{"formula": "SiGe", "sg": "Cm, No. 8", "case": "neutral Ge vacancy defect (site 1 of 5), 30-atom host supercell", "xc": "GGA-PBE", "mean radial displacement of the defect's first coordination shell (positive outward) [Å]": -0.270, "maximum host-atom displacement Δr_max [Å]": 0.408}
{"formula": "SrGa2H2", "sg": "P-3m1, No. 164", "case": "neutral Ga vacancy defect, 40-atom host supercell", "xc": "r2SCAN meta-GGA", "mean radial displacement of the defect's first coordination shell (positive outward) [Å]": 0.431, "maximum host-atom displacement Δr_max [Å]": 0.431}